With HSE06-D3(BJ)//r2SCAN+rVV10, we obtain for the etch step (*O)2SiF2 + CF3(g) → (*O)SiF2• + *OCF3 (CF3• breaking the Si-O back bond, from the O side) on amorphous SiO2 with a surface F coverage of 4.1 nm⁻² (initial bonds (Å) of one Si at the site: F 1.56, F 1.58, O 1.60, O 1.61, bond broken: 1.61 Å, cell area: 1.45 nm²) (remark: this method missed its lab check on barriers; a lower path may exist; one patch of a glass that a learned potential made; one site of one small amorphous model; semilocal DFT tends to lower or remove radicals' barriers; the surface is metastable, as it has a lower form) a forward barrier from the adsorbed state of 2.56 eV, a transition state energy ETS referenced to the free reactants of 2.35 eV, an activation energy of the reverse reaction of 0.56 eV and an overall activation energy (maximum energy increase from any state to any subsequent state) of 2.56 eV. Calculations on the reaction SiCl4(g) → SiCl3* + Cl* (dissociative adsorption; SiCl3 goes to the Ge rest atom and Cl to the Ge adatom) at an adatom and the nearest rest atom (bare Ge and bare Ge) on clean Ge(111)-2×2 with adatoms (1.66 nm² cell) with HSE06-D3(BJ)//r2SCAN+rVV10 (remark: r2SCAN+rVV10 missed its lab check on barriers) yield an Ea (relative to the adsorbed state) of 0.53 eV, a relative energy of the transition state (zero = separated reactants) of -0.14 eV, a reverse reaction barrier of 1.47 eV and an overall activation energy, largest rise from any state to a later one of 0.53 eV. With HSE06-D3(BJ)//r2SCAN+rVV10, we obtain for the reaction O-H* + WF6 → O-WF5* + HF (first ligand exchange) on OH-terminated 4H-SiC(0001) (one OH per surface Si) (surface supercell of 0.98 nm²) (remark: r2SCAN+rVV10 missed its lab check on barriers; a lower path may exist; on the hexagonally stacked one of this polytype's two terraces) an Ea (relative to the adsorbed state) of 0.97 eV, a relative energy of the transition state (zero = separated reactants) of 0.63 eV, a ΔE‡_rev, largest rise from a minimum to a saddle of 0.90 eV and an overall reaction barrier, maximum energy rise from any state to a subsequent state, including product desorption of 0.97 eV. With r2SCAN+rVV10, we obtain for the reaction O-SiH2(NHtBu)* + H2O → O-SiH2(OH)* + tBuNH2 (co-reactant's ligand exchange; following O-H* + SiH2(NHtBu)2 → O-SiH2(NHtBu)* + tBuNH2; the grafted Si is bonded to one O of the surface) on hydroxylated α-Al2O3(0001), with 15.3 bridging OH per nm² (1.37 nm² cell) (remark: this method missed its lab check on barriers) a forward barrier from the adsorbed state of 1.01 eV, a transition state energy ETS referenced to the non-interacting reactants of 0.35 eV and a reverse barrier, transition-state energy minus that of an intermediate of 1.34 eV.